Computed values

Calculations on Sn₂GeCSi₄O₁₆ [C2] with revTPSS (remark: doubtful: it includes the strain energy of another functional's geometry) yield an E_f of -2.0 eV atom⁻¹. Calculations on La₂PtAlSi₂ [Imm2] with MACE-MPA-0 (machine-learned potential) yield an E_f of -0.9 eV atom⁻¹. Calculations on Hf4N3 [R3m] with DFT-PBE yield an E_f of -1.5 eV atom⁻¹. With DFT (LDA), we obtain for K2AgInCl6 [Fm-3m] an E_f of -1.7 eV atom⁻¹. Calculations on ordered Hf₀.₅Ti₀.₅Si₂ [P2/c] with SevenNet-0 (machine-learned potential) yield an E_f of -0.6 eV atom⁻¹. Calculations on LiGeTaO5 [C2/c] with SevenNet-l3i5 (machine-learned potential) yield an E_f of -2.3 eV atom⁻¹. With DFT-PBEsol, we obtain for ordered Sn₀.₅Si₀.₅O₂ [P2] (remark: doubtful: it includes the strain energy of another functional's geometry) an E_f of -2.0 eV atom⁻¹. Calculations on Cs₃Rb₃Cl₃IBr₂ [Cmm2] with PET-OMAD-S (machine-learned potential) yield an E_f of -1.9 eV atom⁻¹. With WC, we obtain for TiMoSi₂ [Pmn2₁] (remark: doubtful: it includes the strain energy of another functional's geometry) an E_f of -0.6 eV atom⁻¹. With r2SCAN+SOC, we obtain for ordered Hf₀.₅Ti₀.₅B [Pmn2₁] (remark: doubtful: it includes the strain energy of another functional's geometry) an E_f of -0.8 eV atom⁻¹. Calculations on H₄MnO₂BrCl [Cm] with DFT (LDA) (remark: not the ground state; doubtful: it includes the strain energy of another functional's geometry) yield an E_f of -1.3 eV atom⁻¹. Calculations on ordered W₀.₆Mo₀.₄ [I4/mmm] with PET-OMat-S (machine-learned potential) yield an E_f of 0.0 eV atom⁻¹. With r2SCAN+D3(BJ)-ATM, we obtain for Bi₃Sb₃Se₄Te₅ [Cm] (remark: doubtful: it includes the strain energy of another functional's geometry) an E_f of -0.3 eV atom⁻¹. With DFT-PBEsol, we obtain for InGa2As3 [Cmc21] an E_f of -0.2 eV atom⁻¹. Calculations on Bi₄PO₄Cl [C2/m] with MACE-MPA-0+D3(BJ) (machine-learned potential) yield an E_f of -1.1 eV atom⁻¹. With PET-OMat-S (machine-learned potential), we obtain for Si3Ge2C3 [Cmm2] an E_f of 0.3 eV atom⁻¹.